Simulation summary

When L12 Al3Sc Σ5 (210)[001] STGB containing S substituted for Al (0.89 solute atoms per nm²) is calculated with RPBE (remark: not checked against measurements), the E_seg at the most stable site vs. the same site type in bulk Al3Sc (negative if bound) is -1.21 eV.